Computed values

| Compound | System | Method | Remark | log10 uptake rate on Mo(110) minus log10 uptake rate on Si$_3$N$_4$ at 150 °C | log10 uptake rate on Mo(110) minus log10 uptake rate on Si$_3$N$_4$ at 250 °C | log10 uptake rate on Mo(110) minus log10 uptake rate on Si$_3$N$_4$ at 350 °C |
|---|---|---|---|---|---|---|
| uncovered Mo(110) vs. NH$_2$/NH-terminated amorphous Si$_3$N$_4$ (4.3 and 4.3 per nm² respectively) | initial uptake of Mo(CO)6 after the inhibitor pivalic acid (100 Pa; a layer with a one-molecule gap in each cell wherever it stays), under 10 Pa of precursor | transition-state theory on optB88-vdW//r2SCAN+rVV10 (no better than guessing on published processes) | r2SCAN+rVV10 missed its lab check on sticking probabilities; first steps on ideal surfaces, not a film's selectivity; one patch of a glass that a learned potential made; the slab has a lower form; this approach missed its lab check on selectivity; uptake on Mo(110) is rough | 12.0 | 10.5 | 9.4 |